Calculated properties

Q: What does rev-vdW-DF2 give for CH₃CH(CH₃)CH(CH₃)CH₃* → CH₃CH(CH₃)C(CH₃)CH₃* + H* on Ru(101̄5)?
A: The C-H distance in the transition state (breaking bond) is 1.46 Å, the magnitude of the transition state's imaginary frequency (rigid slab) is 736 cm-1, the net Bader charge on the adsorbate in the transition state is -0.03 e and the zero-point correction to the forward barrier is -0.19 eV.

Task: estimate the r²SCAN result for an In atom (bonded to 4 O and 1 H; to 5 O without the defect; 1.97 Å from the defect) at interstitial H (charge -1; as H on metal; nearest metals Zn at 1.8 Å, In at 2.0 Å, Ga at 2.8 Å, Ga at 3.1 Å and In at 3.2 Å) in amorphous InGaZnO4 (remark: not checked against measurements; a learned potential made the glass; usually not the lowest form at this charge; without the cell's charged background, about 0.2 eV higher per unit of positive charge; with the core hole its sign may differ).
Answer: initial-state In 1s binding-energy shift (relative to its element's mean in the defect-free film) 0.29 eV and initial-state In 1s binding-energy shift (relative to the same atom without the defect) -0.05 eV